Simulation summary

[PBEsol] In9Ir2Sr (space group P6/mmm), -2.4% biaxial strain in the (11-20) plane: N(E) within ~0.4 eV of E_F = 0.318 states/eV per atom, strain energy E_s = 8.513 meV atom⁻¹, mean in-plane normal stress in the tension-positive convention = -2.267 GPa
[PBEsol] Co2Ge (space group Pnma), +1.6% uniaxial strain along [010], other dimensions held: N(E) within ~0.4 eV of E_F = 1.078 states/eV per atom, near-E_F spin polarization = -29.32 %, strain energy E_s = 2.694 meV atom⁻¹, σ (uniaxial, tension positive) = 5.081 GPa
[PBEsol] RuHfTa6 (space group Pmmm): N(E) within ~0.4 eV of E_F = 1.016 states/eV per atom, energy relative to the ordered I4/mmm structure = -16.09 meV atom⁻¹
[r2SCAN-L] Bi4InSe7 (space group P-3m1), +2% biaxial strain in the (0001) plane, other dimensions held (remark: doubtful: the average over energy may be far from the value at the Fermi level itself, and can even change the other way): N(E) within ~0.4 eV of E_F = 0.243 states/eV per atom
[PBEsol] ZrTaFe3Co (space group R3m): N(E) within ~0.4 eV of E_F = 1.141 states/eV per atom, largest local spin magnetic moment μ_spin = 1.341 μB
[BEEF-vdW] Al2PtCo (space group P1): N(E) within ~0.4 eV of E_F = 0.587 states/eV per atom, near-E_F spin polarization = -23.61 %, largest local spin magnetic moment μ_spin = 0.681 μB
[r²SCAN] Bi2In6Ti15As (space group Fmmm): N(E) within ~0.4 eV of E_F = 0.823 states/eV per atom
[HISS] Co6IrCu2Ru6 (space group Cm), +1.6% uniaxial strain along [001] (remark: not the ground state): N(E) within ~0.4 eV of E_F = 0.420 states/eV per atom, near-E_F spin polarization = -28.02 %, largest local spin magnetic moment μ_spin = 2.405 μB
[PBEsol] Al8Ru5CoPt2 (space group I4/mmm), +1% biaxial strain in the (100) plane: N(E) within ~0.4 eV of E_F = 0.527 states/eV per atom, strain energy E_s = 3.268 meV atom⁻¹, mean in-plane normal stress in the tension-positive convention = 3.988 GPa
[PBEsol] Cr2As (space group Fm-3m) (remark: not the ground state): N(E) within ~0.4 eV of E_F = 1.316 states/eV per atom, near-E_F spin polarization = 47.45 %, largest normal-mode wavenumber at the simulation cell's Brillouin-zone center = 319.6 cm-1, largest local spin magnetic moment μ_spin = 1.876 μB; vs experimental value: Cr2As (P4/nmm): ordered moment = 1.2 μB (for Cr, 77 K, Cr II site)
[PBEsol] Mo2W6Nb3 (space group C2/m): N(E) within ~0.4 eV of E_F = 0.455 states/eV per atom, Voigt–Reuss–Hill shear modulus = 122.1 GPa, Hill-averaged Young's modulus = 319.3 GPa, ν (Hill average) = 0.308, isotropic aggregate V_P = 5.444 km s⁻¹, speed of sound (shear waves, polycrystal) = 2.870 km s⁻¹
[PBEsol] Pd4Mn (space group P-1), +1% uniaxial strain along [010], other dimensions held: N(E) within ~0.4 eV of E_F = 1.094 states/eV per atom, largest local spin magnetic moment μ_spin = 3.830 μB, strain energy E_s = 1.218 meV atom⁻¹, σ (uniaxial, tension positive) = 2.772 GPa
[mBEEF] PtCr3N (space group P-4m2): N(E) within ~0.4 eV of E_F = 0.694 states/eV per atom, largest local spin magnetic moment μ_spin = 2.659 μB
[HSE06] NiIr2 (space group Fmmm): N(E) within ~0.4 eV of E_F = 0.664 states/eV per atom
[r²SCAN] InGaBi2 (space group R3m), on the lattice of InGaSb2: N(E) within ~0.4 eV of E_F = 0.084 states/eV per atom
[HSE12s] AuHgNi10 (space group C2/m) (remark: doubtful: the cells may be in different spin or electronic states, so their differences needn't come from the stated change): N(E) within ~0.4 eV of E_F = 0.223 states/eV per atom, near-E_F spin polarization = -10.95 %, largest local spin magnetic moment μ_spin = 1.076 μB
[optB88-vdW] Ir2Ti (space group Pnma): N(E) within ~0.4 eV of E_F = 0.696 states/eV per atom, energy per atom referenced to the Cmmm structure = 39.28 meV atom⁻¹
[PBEsol] Ga2MnSbO8 (space group Cmmm): N(E) within ~0.4 eV of E_F = 0.261 states/eV per atom, near-E_F spin polarization = 72.79 %, largest local spin magnetic moment μ_spin = 1.966 μB
[LDA] NbTaS2Te2 (space group P3m1): N(E) within ~0.4 eV of E_F = 0.744 states/eV per atom
[TPSS] CrV2MoN4 (space group P3m1), P3m1 order with 4% unlike pairs: N(E) within ~0.4 eV of E_F = 0.441 states/eV per atom
[LDA] Ag2Au8NbTa (space group P4/mmm): N(E) within ~0.4 eV of E_F = 0.465 states/eV per atom
[r²SCAN] ordered Hf0.5Zr0.5Pd3 (space group P4/mmm) (remark: doubtful: the average over energy may be far from the value at the Fermi level itself, and can even change the other way): N(E) within ~0.4 eV of E_F = 0.577 states/eV per atom
[r2SCAN+rVV10] Ag2Sb2MnSe6 (space group C2), C2 order with 44% unlike pairs: N(E) within ~0.4 eV of E_F = 0.380 states/eV per atom, near-E_F spin polarization = 37.39 %, largest local spin magnetic moment μ_spin = 4.188 μB
[r²SCAN] Sn4Si7C (space group Pm): N(E) within ~0.4 eV of E_F = 0.122 states/eV per atom
[r²SCAN] Cr4ZrSe8 (space group P-3m1), +2.25% biaxial strain in the (0001) plane: N(E) within ~0.4 eV of E_F = 0.295 states/eV per atom, near-E_F spin polarization = 57.83 %, largest local spin magnetic moment μ_spin = 2.842 μB
[HSE06] Ni6Co2FeMn (space group P2_1/m): N(E) within ~0.4 eV of E_F = 0.324 states/eV per atom, near-E_F spin polarization = -35.08 %, largest local spin magnetic moment μ_spin = 3.841 μB
[LDA] FeTaTe2 (space group P3m1), spins parallel: N(E) within ~0.4 eV of E_F = 0.720 states/eV per atom, near-E_F spin polarization = -30.41 %, largest local spin magnetic moment μ_spin = 0.662 μB
[r²SCAN] MoRu5CoAl5 (space group I-4m2): N(E) within ~0.4 eV of E_F = 0.423 states/eV per atom
[r2SCAN+D3(BJ)] ScICl (space group P1), +0.75% biaxial strain in the (001) plane (remark: doubtful: the average over energy may be far from the value at the Fermi level itself, and can even change the other way): N(E) within ~0.4 eV of E_F = 0.579 states/eV per atom
[LDA] VHfSi4C6 (space group Cm): N(E) within ~0.4 eV of E_F = 0.322 states/eV per atom, near-E_F spin polarization = 36.18 %, largest local spin magnetic moment μ_spin = 0.520 μB
[r²SCAN] Co5B2 (space group C2/c): N(E) within ~0.4 eV of E_F = 0.835 states/eV per atom, near-E_F spin polarization = -61.02 %, largest local spin magnetic moment μ_spin = 1.508 μB
[mTASK] Nb10Ta (space group C2/m), at 15 GPa: N(E) within ~0.4 eV of E_F = 1.184 states/eV per atom